Simulation summary

Calculations on Cs$_2$NaLiZn$_2$Se$_4$ (space group C222) with GW (G0W0@PBEsol) yield a calculated direct gap E$_g$,dir of 2.905 eV.

With TASK, we obtain for NaAlSnTeSe$_3$ (space group P1) a calculated VBM–CBM gap of 2.53 eV.

With PBEsol, we obtain for Ca3As2 (space group P-3m1) a ΔH$_f$ of -1.15 eV/atom.

With r2SCAN, we obtain for Pt$_2$Au (space group Fmmm) a density of electronic states g(E) within roughly 0.4 eV on either side of the Fermi level of 1.046 states/eV per atom and an ω$_{max}$(Γ) of the simulation cell of 175.6 cm⁻¹.